Computed values

With DD-RSH-CAM, we obtain for La_Cd in cubic cadmium telluride a shortest La–Te separation, defect charge +1 of 3.04 Å and an off-center displacement of La (charge state +1) of 0.17 Å.